Calculated properties

Task: estimate the r2SCAN result for orthorhombic GaVHf in Imma, #74.
Answer: shear modulus 80.0 GPa, Young's modulus 197 GPa, Poisson ratio 0.23, density 9.81 g/cm³, hydrostatic bulk modulus 122 GPa and universal anisotropy index 0.30

Task: estimate the r2SCAN result for tetragonal Ag₂Zr₃ in I4/mmm, #139.
Answer: field gradient Vzz (Ag) -4.47 ×10²¹ V/m² and field gradient's asymmetry (Ag) 0.00

Task: estimate the r2SCAN+rVV10 result for monoclinic Sn₄PdAs₂ in C2/m, #12.
Answer: permittivity at 633 nm (ε1) 5.6 and permittivity at 633 nm (ε2) 24

Task: estimate the r2SCAN+rVV10 shifted to the HSE06 gap result for trigonal NdCaTlCl₆ in P3̄1c, #163 (remark: 4f levels left out).
Answer: onset of direct absorption at 1 per μm 5.41 eV, computed onset above band gap 0.25 eV, onset of direct absorption at 10 per μm 5.56 eV, direct absorption at 589 nm 0.00 per μm and efficiency of an ideal solar cell 0.5 μm thick by direct absorption 0.0 %